First-principles data

| crystal | symmetry | functional | result |
|---|---|---|---|
| C8H8Br2 | P21/c, no. 14 | r2SCAN+rVV10 | bulk modulus B0 12 GPa |
| SnRhSr | P4/nmm, no. 129 | r2SCAN+rVV10 | rigidity modulus 29.1 GPa; E 74.5 GPa; Poisson coefficient 0.28; D_calc 6.74 g/cm³; bulk modulus 55.7 GPa; elastic anisotropy (universal index) 0.46 |
| Ru4MnZr5 | P4/mmm, no. 123 | r2SCAN | NN Zr–Ru separation 2.81 Å; NN Zr–Mn separation 2.90 Å |
| TaRu2Ba3O9 | P63/mmc, no. 194 | r2SCAN | mean Bader atomic volume of barium 21.3 Å³; mean Bader atomic volume of ruthenium 10.8 Å³; mean Bader atomic volume of tantalum 8.9 Å³; mean Bader atomic volume of oxygen 12.1 Å³ |
| LiI2Br | P1, no. 1 | r2SCAN+rVV10 | electron effective mass 2.50 m0 |
| Ga5CuPtLa | Imm2, no. 44 | r2SCAN | Vzz(La) 9.23 ×10²¹ V/m²; (Vxx − Vyy)/Vzz at the La site 0.29; La NQCC (absolute value) 46.0 MHz; highest-frequency La NQR line 9.76 MHz; Vzz(Cu) 1.93 ×10²¹ V/m²; (Vxx − Vyy)/Vzz at the Cu site 0.09 |
| C10H6I2 | Cc, no. 9 | HSE06 | calculated bandgap energy 2.1 eV |
| GaPdSc | P63/mmc, no. 194 | r2SCAN | absorption cross section per unit volume of a small sphere in water from 400 to 700 nm 18 μm²/μm³; absorption cross section per unit volume of a small sphere in water from 700 to 1350 nm 7.8 μm²/μm³ |
| Pb2Ca6NF | Fm-3m, no. 225 | HSE06 | calculated bandgap energy 0.6 eV |
| AuMgNaTe2 | P2/c, no. 13 | r2SCAN+rVV10 | NN Au–Te separation 2.59 Å; NN Mg–Te separation 2.86 Å; NN Na–Te separation 3.16 Å |
| GaMoVC | P63mc, no. 186 | r2SCAN | n(V 3d) per atom summed over filled states 3.9; centroid of the occupied V 3d PDOS (EF = 0) -2.75 eV; n(Mo 4d) per atom summed over filled states 5.2; centroid of the occupied Mo 4d PDOS (EF = 0) -3.57 eV; n(Ga 4s) per atom summed over filled states 1.1; centroid of the occupied Ga 4s PDOS (EF = 0) -6.86 eV |
| Os2O5 | C2/c | r2SCAN | magnetic moment per atom 0.0 μB per atom |